Simulation summary

the aqueous equilibrium [Ru(H2O)6]²⁺ + C3H4N2 ⇌ [Ru(C3H4N2)(H2O)5]²⁺ + H2O, ligand, in any protonation state: pyrazole / ωB97M-V/C-PCM//B3LYP-D4 with no outer waters (remark: the same calculation in ωB97M-V/SMD missed its lab check) / log10 K_assoc at T = 25 °C: 8.2
[Ni(H2O)6]²⁺ + NO3⁻ = [Ni(NO3)(H2O)5]⁺ + H2O (aqueous), ligand, in any protonation state: nitrate / ωB97M-V/SMD//B3LYP-D4 with 12 explicit outer waters (remark: this method missed its lab check; the method's mean absolute error on like measurements is 1.8 log units) / log10 K_assoc at T = 25 °C: 0.9 / ΔG°_rxn(25 °C): -5.2 kJ/mol
[Co(H2O)6]²⁺ + C6H5O⁻ = [Co(C6H5O)(H2O)5]⁺ + H2O (aqueous), ligand, in any protonation state: phenolate / r2SCAN-D4/SMD//B3LYP-D4 with 12 explicit outer waters (remark: the same calculation in ωB97M-V/SMD missed its lab check; the method's mean absolute error on like measurements is 1.9 log units) / log10 K_assoc at T = 25 °C: 2.5
the aqueous equilibrium [Ni(H2O)6]²⁺ + C6H15NO3 ⇌ [Ni(C6H15NO3)(H2O)2]²⁺ + 4 H2O, ligand, in any protonation state: triethanolamine / ωB97M-V/SMD//B3LYP-D4 with no outer waters (remark: this method missed its lab check; the method's mean absolute error on like measurements is 8.1 log units) / log10 K_assoc at T = 25 °C: 11.8 / ΔG°_rxn(25 °C): -67.1 kJ/mol
substitution of CHO2⁻ for H2O in aqueous [Al(H2O)6]³⁺ to form [Al(CHO2)(H2O)5]²⁺, ligand, in any protonation state: formate / ωB97M-V/SMD//B3LYP-D4 with 12 explicit outer waters (remark: this method missed its lab check; the method's mean absolute error on like measurements is 1.8 log units) / log10 K_assoc at T = 25 °C: 1.3 / ΔG°_rxn(25 °C): -7.6 kJ/mol
aqueous equilibrium [Ga(H2O)6]³⁺ + C10H12N2O8⁴⁻ ⇌ [Ga(C10H12N2O8)]⁻ + 6 H2O, ligand, in any protonation state: ethylenediaminetetraacetate / r2SCAN-D4/SMD//B3LYP-D4 with no outer waters (remark: the same calculation in ωB97M-V/SMD missed its lab check; the method's mean absolute error on like measurements is 8.8 log units) / log10 K_assoc at T = 25 °C: 69.8
conversion of aqueous [Co(H2O)6]²⁺ to [Co(C3H6NO2)(H2O)4]⁺ with uptake of one C3H6NO2⁻ and loss of 2 H2O, ligand, in any protonation state: β-alaninate / r2SCAN-D4/SMD//B3LYP-D4 with no outer waters (remark: the same calculation in ωB97M-V/SMD missed its lab check; the method's mean absolute error on like measurements is 8.8 log units) / log10 K_assoc at T = 25 °C: 13.2
aqueous equilibrium [In(HO2)(H2O)5]²⁺ + HO2⁻ ⇌ [In(HO2)2(H2O)5]⁺, ligand, in any protonation state: peroxide / PBE0-D3(BJ)/SMD//B3LYP-D4 with no outer waters (remark: the same calculation in ωB97M-V/SMD missed its lab check; the method's mean absolute error on like measurements is 8.8 log units) / log10 K_assoc at T = 25 °C: 11.6
the aqueous equilibrium [Cu(H2O)4]⁺ + C4H5NO4²⁻ ⇌ [Cu(C4H5NO4)(H2O)]⁻ + 3 H2O, ligand, in any protonation state: iminodiacetate / PBE0-D3(BJ)/SMD//B3LYP-D4 with no outer waters (remark: the same calculation in ωB97M-V/SMD missed its lab check; the method's mean absolute error on like measurements is 8.8 log units) / log10 K_assoc at T = 25 °C: 12.5
the aqueous equilibrium [Ca(H2O)9]²⁺ + C6H4O2²⁻ ⇌ [Ca(C6H4O2)(H2O)6] + 3 H2O, ligand, in any protonation state: catecholate / LC-ωPBE-D3(BJ)/SMD//B3LYP-D4 with no outer waters (remark: the same calculation in ωB97M-V/SMD missed its lab check; the method's mean absolute error on like measurements is 8.8 log units) / log10 K_assoc at T = 25 °C: 18.7
the aqueous equilibrium [Ga(H2O)6]³⁺ + C3H10N2 ⇌ [Ga(C3H10N2)(H2O)4]³⁺ + 2 H2O, ligand, in any protonation state: 1,3-diaminopropane / r2SCAN-D4/SMD//B3LYP-D4 with no outer waters (remark: the same calculation in ωB97M-V/SMD missed its lab check; the method's mean absolute error on like measurements is 8.8 log units) / log10 K_assoc at T = 25 °C: 17.6
the aqueous equilibrium [CuF(H2O)5]⁺ + F⁻ ⇌ [CuF2(H2O)4] + H2O / r2SCAN-D4/SMD//B3LYP-D4 with 12 explicit outer waters (remark: the same calculation in ωB97M-V/SMD missed its lab check; the method's mean absolute error on like measurements is 1.9 log units; a structure keeps a stray imaginary mode) / log10 K_assoc at T = 25 °C: -1.6
the aqueous equilibrium [Cd(H2O)7]²⁺ + C2O4²⁻ ⇌ [Cd(C2O4)(H2O)4] + 3 H2O, ligand, in any protonation state: oxalate / ωB97M-V/SMD//B3LYP-D4 with no outer waters (remark: this method missed its lab check; the method's mean absolute error on like measurements is 8.1 log units) / log10 K_assoc at T = 25 °C: 12.2 / ΔG°_rxn(25 °C): -69.5 kJ/mol
aqueous-phase ligand substitution step [Ru(H2O)6]²⁺ + NH3 ⇄ [Ru(NH3)(H2O)5]²⁺ + H2O / ωB97M-V/SMD//B3LYP-D4 with no outer waters (remark: this method missed its lab check; the method's mean absolute error on like measurements is 8.1 log units) / log10 K_assoc at T = 25 °C: 9.7 / ΔG°_rxn(25 °C): -55.3 kJ/mol
reaction [In(H2O)6]³⁺ + C2H6O7P2²⁻ ⇌ [In(C2H6O7P2)(H2O)4]⁺ + 2 H2O in aqueous solution, ligand, in any protonation state: 1-hydroxyethane-1,1-diphosphonate / LC-ωPBE-D3(BJ)/SMD//B3LYP-D4 with no outer waters (remark: the same calculation in ωB97M-V/SMD missed its lab check; the method's mean absolute error on like measurements is 8.8 log units) / log10 K_assoc at T = 25 °C: 22.3
the aqueous equilibrium [Ni(NH2OH)2(H2O)4]²⁺ + NH2OH ⇌ [Ni(NH2OH)3(H2O)3]²⁺ + H2O, ligand, in any protonation state: hydroxylamine / r2SCAN-D4/SMD//B3LYP-D4 with 12 explicit outer waters (remark: the same calculation in ωB97M-V/SMD missed its lab check; the method's mean absolute error on like measurements is 1.9 log units) / log10 K_assoc at T = 25 °C: 3.7